DFT results

single Ti adatom on monolayer h-BN under 3% of biaxial tension | r2SCAN+rVV10 (remark: this method missed its lab check on barriers) | minimum activation energy for surface diffusion by hopping 0.252 eV
In vacancy near the interface of Al₂O₃ on cation-terminated In₀.₅Ga₀.₅As(001), 9.3 Å into the In0.5Ga0.5As from interface 2, the lower cation-terminated (001) face of In0.5Ga0.5As against Al2O3, at a site bonded to 4 As | HSE06 (remark: one site in one model; the defect moves or rebonds away from this site) | net magnetic moment (spin only) in charge state +1 0.00 Bohr magnetons | R_min(As-As) across the vacancy (charge +1) 2.47 Å
Rh/Pd(111) (single adatom, B step, triangular microfacet) | transition-state theory on r2SCAN+rVV10 with PBEsol's prefactor (remark: this method missed its lab check on barriers; the adatom is metastable, as it's lower once it enters or rearranges the surface; the slab's magnetism may be an artefact) | hopping rate per path along the step edge, at its foot, at 25 °C 86000 s⁻¹ | hopping rate per path along the step edge, at its foot, at 100 °C 2.6e+06 s⁻¹ | hopping rate per path along the step edge, at its foot, at 250 °C 1.3e+08 s⁻¹ | hopping rate per path along the step edge, at its foot, at 400 °C 1.1e+09 s⁻¹
4H-SiC(000-1), with one H on each top C atom, etch step (*Si)3CH + HCl(g) → (*Si)3CCl + H2(g) (HCl replacing H), 0.98 nm² cell | r2SCAN+rVV10 (remark: on the hexagonally stacked one of this polytype's two terraces) | ZPE correction to E_a (adsorbed state → TS) -0.15 eV | zero-point energy difference, transition state minus isolated reactants -0.13 eV | ZPE correction to the reactant adsorption energy 0.02 eV | ZPE correction to the reaction energy (separated reactants → separated products) -0.16 eV
amorphous oxide of Ga and Zn in the atomic ratio 5:1, O atom (bonded to 2 Ga and 1 Zn; 3.95 Å from the defect) at interstitial H (charge -1; as H on metal; nearest metals Ga at 1.6 Å, Ga at 2.7 Å, Ga at 3.2 Å, Ga at 3.2 Å and Zn at 3.4 Å) | LAK on r2SCAN geometries (remark: such values missed their lab check; a learned potential made the glass; usually not the lowest form at this charge; includes a lasting rearrangement of the glass) | ¹⁷O quadrupolar coupling constant C_Q 5.22 MHz
monolayer WS₂, one impact of a neutral 25 eV Ar atom, at normal incidence, trajectory 1.08 Å from the outermost S and 1.12 Å from W lying 1.6 Å below the top, 0 K substrate, depths referenced to the uppermost host atom, positive downward, negative above it | r2SCAN molecular dynamics (remark: one trajectory, not a mean) | nearest-neighbor distance of the projectile at t = 67.4 fs 2.35 Å | nearest-neighbor distance of the projectile at t = 85.5 fs 2.37 Å | nearest-neighbor distance of the projectile at t = 100.3 fs 2.55 Å | nearest-neighbor distance of the projectile at t = 127 fs 3.28 Å | nearest-neighbor distance of the projectile at t = 140 fs 3.75 Å
Pt(111)/wz-Al₀.₆₇Sc₀.₃₃N(0001)/Pt(111) heterostructure under short-circuit conditions, 8 cation planes thick, ordered alloy with zigzag chains of the rarer cation, fcc Pt strained to fit the film, abrupt single-domain model, with 1 N removed and 1 O added for each outermost cation at its top interface, polarized away from the top interface | TASK on r2SCAN+rVV10 geometries (remark: the same calculation in HSE06 missed its lab check) | electron barrier Φ_e at the interface with negative bound polarization charge 2.27 eV | conduction-band offset from the electrode Fermi level (P toward the interface) 2.70 eV | φ_Bp at the interface where P points from the electrode into the film 1.76 eV | Schottky barrier for holes Φ_Bp (P toward the contact) 1.33 eV
gas-phase dissociation Ni(OH)(dmap)⁻ → Ni(OH)⁻ + dmap, dmap: 1-dimethylamino-2-propoxo | ωB97M-V//ωB97X-D3(BJ) (remark: not checked against measurements; a ground state's spin is unsure) | D(0 K) 4.05 eV
H adsorbed on clean Rh(100), coverage 20.9 nm⁻², simulation cell with a 1.15 nm² cross-section parallel to the surface | r2SCAN+rVV10 (remark: from a provisional projection; its electronic state is in doubt; r2SCAN+rVV10's magnetism here may be an artefact) | mean ICOHP of the intact Rh–Rh back bonds before modification, for surface Rh bonded to 3 H of the added atoms -1.33 eV | final-state average ICOHP of the unbroken back bonds to Rh of surface Rh atoms having 3 added H neighbours -1.11 eV
second transition state in the aqueous cleavage of the B-O bond of B(OH)2-OSi(OH)3 (a cluster model of borosilicate glass) by acid hydrolysis with H3O⁺, 4 further explicit waters, etchant at 1 mol/L, associative path; at this point: H transfer | ωB97M-V/SMD//B3LYP-D4 | WBI of the B–O bond to the leaving group 0.62 | IAO charge on the central B atom 0.92 e | q_IAO(leaving O) -0.79 e
Si3H8 adsorbed on Si-terminated C54-TiSi2(111) precovered with 1.7 C6H6 per nm², 1.82 nm² cell | rev-vdW-DF2 (remark: a pose with a barely broken bond is lower; an adsorbed state may be short-lived; it may split as it lands) | minimum adsorbate–surface H–Ti distance 2.04 Å | longest Si–H bond in the adsorbed species 1.53 Å | Si-Si bond length of the adsorbed species 2.36 Å
interstitial Ag in amorphous Al₃O₃N, charge q = -1, E_F − E_VBM = E_g/2, mean of the per-cell minimum-energy sites | DD-PBE0 on r2SCAN geometries (remark: not checked against measurements; a learned potential made the glass) | solution energy referenced to the isolated Ag atom 1.72 eV